When neutral B at an interstitial site in SnRhSr [P4/nmm] (calculated in a cell of 24 atoms) is calculated with GGA-PBEsol, the density of states within about 0.4 eV of the Fermi energy is 0.748 states/eV per atom. We ran LDA on a free-standing 2D crystal of Mo6Ta6S11NSe12 and found that its density of states within about 0.4 eV of the Fermi energy is 0.478 states/eV per atom. We ran HSE on Al substituting for Sn in La4Ag3Sn [I4/mmm] (1 in 4) and found that its density of states within about 0.4 eV of the Fermi energy is 0.812 states/eV per atom. When AgAuTi4 [P4/mmm] is calculated with TM, the density of states within about 0.4 eV of the Fermi energy is 0.731 states/eV per atom. We ran SOGGA on W substituting for Mo (next to 7 Mo, 6 Nb and 1 V) in NbVMo3 [C2/c] (1 in 18) and found that its density of states within about 0.4 eV of the Fermi energy is 0.628 states/eV per atom. When InRh4Ca2Sb3 [C222] is calculated with AM05, the density of states within about 0.4 eV of the Fermi energy is 0.595 states/eV per atom. We ran mBEEF on Sc substituting for Nb in rock-salt NbC [Fm-3m] (1 in 16) and found that its density of states within about 0.4 eV of the Fermi energy is 0.346 states/eV per atom. When MoWTaP3 [R3] is calculated with SG4, the density of states within about 0.4 eV of the Fermi energy is 0.452 states/eV per atom. We ran mBEEF on Co6NiMnB4 [Amm2] and found that its density of states within about 0.4 eV of the Fermi energy is 0.577 states/eV per atom, its spin polarization near the Fermi level is -35.19 % and its max. atomic spin moment m_s is 3.234 μB. When a Cd-for-Al substitution in AlCuSe2 [R3m] (1 in every 7 substituted) is calculated with r2SCAN+SOC, the density of states within about 0.4 eV of the Fermi energy is 0.158 states/eV per atom. When an Au-for-Pt substitution in Cr3Si-type PtMo3 (1 in every 8 substituted) is calculated with SCAN+rVV10, the density of states within about 0.4 eV of the Fermi energy is 0.976 states/eV per atom. When Hf2Si [I4/mcm] is calculated with OFR2, the density of states within about 0.4 eV of the Fermi energy is 0.445 states/eV per atom. We ran GAM on Ni3Ta4 [Cmmm] and found that its density of states within about 0.4 eV of the Fermi energy is 0.956 states/eV per atom. We ran HSE on a Sb-for-Si substitution (8-fold site) in AlPt4Sc2Si3 [P-4m2] (1 in every 12 substituted) and found that its density of states within about 0.4 eV of the Fermi energy is 0.369 states/eV per atom. We ran HSE on a neutral vacancy on the Sr sublattice (5-fold site) in Al6Sr5 [P-6m2] (calculated in a cell of 33 atoms) and found that its density of states within about 0.4 eV of the Fermi energy is 0.569 states/eV per atom. When a neutral Sb vacancy (site 2 of 2) in Ca8Sb5Te [I-4] (28-atom cell) is calculated with r2SCAN+SOC (remark: doubtful: the average over energy may be far from the value at the Fermi level itself, and can even change the other way), the density of states within about 0.4 eV of the Fermi energy is 0.104 states/eV per atom. We ran HSE on a F-for-C substitution (next to 6 Ta) in V2Ti2Ta3C7 [R-3m] (14.3% F-doped) and found that its density of states within about 0.4 eV of the Fermi energy is 0.267 states/eV per atom. We ran r²SCAN on a neutral Zr-on-Hf antisite defect in NiZr3Hf3Sb2 [P31m] (calculated in a cell of 27 atoms) and found that its density of states within about 0.4 eV of the Fermi energy is 0.659 states/eV per atom. We ran r²SCAN on a Cd-for-As substitution in Cu3AsSe4 [I-42m] (1 in every 4 substituted) and found that its density of states within about 0.4 eV of the Fermi energy is 0.468 states/eV per atom. When a Mn-for-Cu substitution in Al3CuNi2 [P4/mmm] (1 in every 4 substituted) is calculated with PBEsol+SOC, the density of states within about 0.4 eV of the Fermi energy is 0.417 states/eV per atom, the max. atomic spin moment m_s is 1.775 μB and the magnitude of the largest atomic orbital magnetic moment is 0.015 μB. When neutral H at an interstitial site in AgAuPdSc [I-4m2] (calculated in a cell of 32 atoms) is calculated with HSE, the density of states within about 0.4 eV of the Fermi energy is 0.288 states/eV per atom. When a neutral Co-on-Al antisite defect in AlCo2Zr2 [P4/mbm] (calculated in a cell of 30 atoms) is calculated with HSE, the density of states within about 0.4 eV of the Fermi energy is 0.435 states/eV per atom, the spin polarization near the Fermi level is 19.15 %, the total spin moment per cell is 12.1 μB and the max. atomic spin moment m_s is 1.944 μB. When a neutral vacancy on the Ba sublattice in PdBaSb2 [P21/m] (calculated in a cell of 32 atoms) is calculated with HSE, the density of states within about 0.4 eV of the Fermi energy is 0.343 states/eV per atom. We ran LDA on a neutral vacancy on the Ti sublattice (next to 8 Ti) in Ag2Ti3 [I4/mmm] (calculated in a cell of 25 atoms) and found that its density of states within about 0.4 eV of the Fermi energy is 0.995 states/eV per atom.